Computed values

- GaN: GaN with 1 In, 2 N and 1 Si added, and 2 Ga removed, in charge state +1, structure d4c79b: PBEsol E − E_initial -2.60 eV
- Si: the Si(001) surface with 1 B, 1 C, 1 Si and 1 H added, structure 46a71d: PBEsol E − E_initial -0.55 eV